{"formula": "rutile SnO2", "sg": "P42/mnm", "xc": "r2SCAN", "mean linear thermal expansion (100 K) [ppm/K]": 0.7, "mean linear thermal expansion (200 K) [ppm/K]": 2.2, "mean linear thermal expansion (300 K) [ppm/K]": 3.5, "mean linear thermal expansion (400 K) [ppm/K]": 4.2, "mean linear thermal expansion (500 K) [ppm/K]": 4.6, "mean linear thermal expansion (700 K) [ppm/K]": 5.0, "lab value": "linear thermal expansion coefficient = 4 10⁻⁶/K (298 to 623 K)"}
{"formula": "NiBi2O6", "sg": "Pnnm, No. 58", "xc": "r2SCAN+U", "mean phonon frequency [cm-1]": 329, "Debye temperature of the mean phonon frequency [K]": 631, "widest phonon gap [cm-1]": 46, "zero point energy [meV/atom]": 61.2, "isochoric specific heat at 298 K [J/(g K)]": 0.311}
{"formula": "moganite (SiO2)", "sg": "C2/c", "xc": "r2SCAN", "rms displacement along one axis at 0 K (Si) [Å]": 0.042, "rms displacement along one axis at 0 K (O) [Å]": 0.060}
{"formula": "Ru3Co", "sg": "P-6m2, No. 187", "case": "T = 600 K", "xc": "r2SCAN", "cubic forces at classical thermal displacements percent of harmonic": 20, "four phonon percent of heat carrying phonons scattering": 24, "tunnelling percent of conductivity": 3}
{"formula": "EuRu2As2", "sg": "I4/mmm", "xc": "r2SCAN", "remark": "without LO-TO splitting", "top optical phonon [cm⁻¹]": 278}
{"formula": "MnZnSrF6", "sg": "P312, No. 149", "xc": "r2SCAN+U", "rms displacement along one axis at 0 K (Sr) [Å]": 0.043, "rms displacement along one axis at 0 K (Zn) [Å]": 0.045, "rms displacement along one axis at 0 K (Mn) [Å]": 0.047, "rms displacement along one axis at 0 K (F) [Å]": 0.069}
{"formula": "AlGaZnSe4", "sg": "I-4, No. 82", "xc": "r2SCAN", "elastic constant (C11) [GPa]": 66.7, "elastic constant (C12) [GPa]": 31.3, "elastic constant (C13) [GPa]": 34.6, "elastic constant (C33) [GPa]": 69.5, "elastic constant (C44) [GPa]": 38.5, "elastic constant (C66) [GPa]": 37.7}
{"formula": "Sn2TeSe6", "sg": "C2/m, No. 12", "xc": "r2SCAN + SOC", "remark": "The undoped crystal's own electrons and holes change the coefficient by 10 μV/K or more up to 10¹⁹ per cm³ at 600 K and up to 10²⁰ at 900 K, and the second set's often at heavier doping and lower temperature too. Those values, of which some even have their sign reversed, hang on the gap, and on giving electrons and holes the same relaxation time. r2SCAN usually makes a gap too narrow. HSE06 gives these bands a gap of 0.58 eV", "undoped Seebeck coefficient with scattering by density of states (300 K) [μV/K]": -276, "undoped Seebeck coefficient with scattering by density of states (600 K) [μV/K]": -146, "undoped Seebeck coefficient with scattering by density of states (900 K) [μV/K]": -97}